## Ba₂BiO₆Ta (C2/m), -1.5% equibiaxial strain in (010)
HSE06 results
unit cell dimension a: 10.28 Å
lattice constant b: 6.114 Å
unit-cell parameter c: 6.002 Å
density: 8.197 g cm⁻³
average distance from each atom to its closest neighbor: 2.147 Å
shortest Ba–X distance (X in the first shell): 2.637 Å

## Y2CoPt3Si4 (P-4m2)
r2SCAN+rVV10 results
average volume per atom: 17 Å³ per atom

## Ge₂IrNi₃Si₂ (Pm)
r2SCAN results
shortest Ni–X distance (X in the first shell): 2.270 Å
first-shell Ni bond distance (max.): 2.852 Å

## MoN₂Nb₃ (P3m1)
MS1 results
calculated E_g: 0.0 eV

## ordered Mg₀.₂₅Cd₀.₇₅Te (I-42m), +1.5% equibiaxial strain in (110)
r2SCANh results
calculated E_g: 1.9 eV

## EuZnSbF (P4/nmm), +2.25% shear strain between [001] and [100]
PBEsol results
D(E) averaged from about 0.2 eV below to about 0.2 eV above E_F: 2.172 states/eV per atom
electron spin polarization in an energy window around E_F: 98.67 %
largest local magnetic moment (spin contribution): 6.614 μ_B
strain energy: 0.597 meV/atom
shear stress: 0.451 GPa

## AgTiZn₆ (P4/mmm)
HSE06 results
D(E) averaged from about 0.2 eV below to about 0.2 eV above E_F: 0.264 states/eV per atom

## B2 SbU
HSE03 results
net spin moment: 1.5 Bohr magnetons per atom

## SSc₂Se₂ (C2/m)
CAM-B3LYP results
calculated E_g: 4.2 eV

## CdK₂Pb (Cmcm)
CAM-B3LYP results
remark: doubtful
calculated minimum direct energy gap: 2.270 eV

## AgAlMgSe₃ (Cm), uniaxial strain ε = -3% along [010]
MS0 results
hole eff. mass (directional harmonic avg.): 0.919 m_e

## Ca2VRh3 (R-3m)
SevenNet-0 (machine-learned potential) results
B_0: 113 GPa